EuNi5H4 (Cmmm)
functional: r²SCAN
remark: the magnetic order is undecided
magnetic moment per atom: 0.6 μB per atom

CsIn3As2Te2 (I-4m2)
functional: r²SCAN+rVV10
magnetic moment per atom: 0.0 μB per atom

S2Br2 (I-4)
functional: r²SCAN+D4
magnetic moment per atom: 0.0 μB per atom

MgNi2(BO3)2 (Pnnm)
functional: r²SCAN+U
magnetic moment per atom: 0.0 μB per atom

Mn2Os (Cmcm)
functional: r²SCAN
magnetic moment per atom: 0.0 μB per atom

Sr(OH)2·2H2O (Cm)
functional: r²SCAN
magnetic moment per atom: 0.0 μB per atom

ZrBr (P2_1/m)
functional: GGA-PBE
magnetic moment per atom: 0.0 μB per atom

ScCuZn (Amm2)
functional: r²SCAN
magnetic moment per atom: 0.0 μB per atom